First-principles data

crystal; space group; system; method; remark; result
monoclinic Ba2Sb2O2Se3; C2/m; 121Sb Mössbauer spectroscopy; r2SCAN+rVV10; -; "Sb IS vs. InSb -5.39 mm/s; quadrupole coupling eQV_zz at the Sb site 10.45 mm/s; V_zz at the Sb nucleus -23.8 ×10²¹ V/m²; (V_xx − V_yy)/V_zz at the Sb site 0.02"
monoclinic Cs2Ce2ZrSe6; C2/m; -; r2SCAN+rVV10 shifted to the HSE06 gap; -; "static refractive index n(0) 2.13; optical dielectric constant 4.53; index of refraction at 589 nm 2.21; long-wavelength refractive-index anisotropy 0.135; optical anisotropy Δn (589 nm) 0.168; direct absorption onset at α = 1 μm⁻¹ 2.84 eV"
tetragonal NbVSn; I4mm; -; DFT-r2SCAN; -; "CIELAB lightness L* 79; a* (CIELAB colour) -1; CIELAB b* 2; C* value in CIELAB color space 2"
C12H36Cl2P4W; I-42m; -; r2SCAN+rVV10; -; "magnetic moment at the W site 1.03 Bohr magnetons; magnetic moment at the Cl site 0.08 Bohr magnetons"
triclinic C10H16Br2N2Ni; P-1; -; r2SCAN+rVV10; -; "energy above the ground-state hull 133 meV per atom; cohesive energy 4.44 eV per atom; ρ_calc 2.03 g/cc"
tetragonal Ca2Pd4GaSi3; P-4m2; -; DFT-r2SCAN; metallic, and in good metals electrons carry most of the heat; "B/G ratio 3.26; longitudinal sound velocity v_L 5.04 km s⁻¹; shear sound velocity 2.35 km s⁻¹; Debye-averaged speed of sound 2.65 km s⁻¹; θ_Debye 302 K; minimum phonon thermal conductivity 0.80 W m⁻¹ K⁻¹"
tetragonal LaYSbO2; I4mm; -; DFT-r2SCAN; -; "single-crystal elastic constant C11 130 GPa; single-crystal elastic constant C12 64.5 GPa; single-crystal elastic constant C13 39.6 GPa; single-crystal elastic constant C33 115 GPa; single-crystal elastic constant C44 19.6 GPa; single-crystal elastic constant C66 55.0 GPa"
orthorhombic YAu4Al2; Pnma; -; DFT-r2SCAN; -; (ρλ)_max (worst transport axis) 31.1 ×10⁻¹⁶ Ω m²
orthorhombic Y3Rh; Cmcm; -; DFT-r2SCAN; -; "number of electrons in occupied 4d states per Y atom 2.0; band center ε_4d − E_F of occupied Y states -1.57 eV; number of electrons in occupied 4d states per Rh atom 8.4; band center ε_4d − E_F of occupied Rh states -2.66 eV"
tetragonal SrCuAlGe2; I-4m2; -; DFT-r2SCAN; -; "ω_p 3.39 eV; square root of the mean-square Fermi velocity 5.34 ×10⁵ m/s; ρ_0λ product 25.3 ×10⁻¹⁶ Ω m²; lowest Drude plasma frequency 3.04 eV; max. plasma freq. 3.56 eV; ρ × λ (best axis) 24.2 ×10⁻¹⁶ Ω m²"
tetragonal Sc2MgPt9; P4/mmm; -; DFT-r2SCAN; -; "G-modulus 93.0 GPa; Young modulus 244 GPa; transverse contraction ratio 0.31; ρ_calc 16.6 g/cc; incompressibility K 214 GPa; A_U 0.32"
WMn4Al3; P4/mmm; -; DFT-r2SCAN; -; bulk modulus 146 GPa